Simulation summary

| Formula | System | Functional | Remark | Result |
|---|---|---|---|---|
| oxidative addition Pt(CH$_3$)$_2$(CO)(g) + H$_2$(g) → PtH$_2$(CH$_3$)$_2$(CO)(g) | - | r²SCAN-D4//ωB97X-D3(BJ) | the same calculation in ωB97M-V missed its lab check on transition metals' reaction enthalpies; a species has a lower, rearranged form; strong spin-orbit coupling is left out; a species is a high-lying triplet, not what would really form | reaction enthalpy at 298 K 156.0 kJ/mol |
| gas-phase reaction PtF5 → PtF4 + F | - | r²SCAN+rVV10//PBE0-D3(BJ) | not checked against measurements; spin-orbit coupling is treated only roughly | reaction enthalpy at 298 K 156.6 kJ/mol |
| the gas-phase reaction Co(EtCp)2 → Co + [CH3][CH2][C]1[CH][CH][CH]([CH]2[CH][CH][CH][C]2[CH2][CH3])[CH]1 | - | PBE0-D3(BJ) | not checked against measurements; a ground state's spin is unsure | reaction enthalpy at 298 K 391.8 kJ/mol; reaction entropy at 298 K and 1 bar 156 J/(mol K) |
| gas-phase reaction MoOCl4 + SiCl(OSiH3)3 → Mo(OSi(OSiH3)3)Cl5 | second reactant: a molecular model of a chloride; surface modeled: silica | r²SCAN-D4//ωB97X-D3(BJ) | not checked against measurements | reaction enthalpy at 298 K 7.1 kJ/mol |
| gas-phase reaction Ta(CH3O)5 → Ta(CH3O)4 + CH3O | - | ωB97M-V//PBE0-D3(BJ) | not checked against measurements | reaction enthalpy at 298 K 421.5 kJ/mol |
| gas-phase reaction SiCl3(NHEt) → SiHCl3 + HN=CHMe | - | PBE0-D3(BJ) | not checked against measurements | reaction enthalpy at 298 K 172.8 kJ/mol; reaction entropy at 298 K and 1 bar 157 J/(mol K) |
| the gas-phase reaction GaMe2Cl + NH3 → GaMe2(NH2) + HCl | - | CCSD(T)//PBE0-D3(BJ) | not checked against measurements | reaction enthalpy at 298 K 80.0 kJ/mol |
| gas-phase oxidative addition RhCp(CO) + CH3OH → RhH(CH3O)Cp(CO) | - | CCSD(T)//ωB97X-D3(BJ) | the same calculation in ωB97M-V missed its lab check on transition metals' reaction enthalpies | reaction enthalpy at 298 K -55.8 kJ/mol |
| gas-phase reaction InMe2(dmp) + NH3 → InMe2(NH2) + NMe2Pr | dmp: 3-dimethylaminopropyl | ωB97M(2)//PBE0-D3(BJ) | not checked against measurements | reaction enthalpy at 298 K 25.7 kJ/mol |
| the gas-phase reaction Mo((CH3)3CN)2(N(CH3)2)2 → Mo(CH3C(CH3)N)((CH3)3CN)(N(CH3)2)2 + CH3 | - | ωB97M(2)//PBE0-D3(BJ) | not checked against measurements | reaction enthalpy at 298 K 289.0 kJ/mol |
| gas-phase reaction AlH2(hfac) → AlH(hfac) + H | hfac: hexafluoroacetylacetonate | ωB97M-V//PBE0-D3(BJ) | not checked against measurements | reaction enthalpy at 298 K 267.8 kJ/mol |
| gas-phase reaction SiCl3OCH(CH2N(CH3)2)(CH3) → CH3N(CH3)CH2CHCH2 + SiCl3OH | - | r²SCAN+rVV10//PBE0-D3(BJ) | not checked against measurements | reaction enthalpy at 298 K 82.4 kJ/mol |
| gas-phase reaction Cu(thd)2 + H2 → CuH(thd) + Hthd | thd: 2,2,6,6-tetramethyl-3,5-heptanedionato | ωB97M-V//PBE0-D3(BJ) | not checked against measurements | reaction enthalpy at 298 K 140.2 kJ/mol; Gibbs energy of reaction at 298 K and 1 bar 113 kJ/mol; Gibbs energy of reaction at 500 K and 1 bar 92 kJ/mol; Gibbs energy of reaction at 700 K and 1 bar 72 kJ/mol |
| the gas-phase abstraction ZnCl2 + CH3 → ZnCl + CH3Cl | - | CCSD(T)//ωB97X-D3(BJ) | - | reaction enthalpy at 298 K 93.0 kJ/mol |
| gas-phase reaction PH2(NHMe) → PH3 + HN=CH2 | - | r²SCAN-D4//PBE0-D3(BJ) | not checked against measurements | reaction enthalpy at 298 K 95.0 kJ/mol |
| gas-phase reaction Co(acac)(C2H4)2 + NH3 → Co(NH2)(C2H4)2 + Hacac | acac: acetylacetonato | ωB97M(2)//PBE0-D3(BJ) | not checked against measurements; a ground state's spin is unsure | reaction enthalpy at 298 K 121.9 kJ/mol |